Calculated properties

At the r2SCAN level, Al2RuO5 in P2_1/c shows a D_calc of 5.29 g/cm^3, an E_compound − E_competing phases of 23 meV/atom, an E_coh per atom of 5.95 eV atom⁻¹ and an electronic DOS g(EF) of 0.17 per eV per atom.

According to r2SCAN, Pt3B2 in R-3c has a total magnetic moment per atom of 0.00 Bohr magnetons per atom.

At the r2SCAN+rVV10 level, the (100) surface of Th2GaAs in I41/amd shows a work function of 3.73 eV.

According to r2SCAN+rVV10, Sn3O2 in P2 has an average volume per atom of 21.4 A^3/atom.

At the r2SCAN level, a TiNb5C4(100) slab in C2/m shows a work function of 4.21 eV.

According to r2SCAN, ZrAuIn in F-43m has a K0 of 119 GPa.

According to r2SCAN+rVV10, TlBi2AsTe2 in P-3m1 has a formation energy per atom of -0.21 eV atom⁻¹.

At the r2SCAN level, LiB3O2N2 in P-4m2 shows an average volume per atom of 6.5 A^3/atom.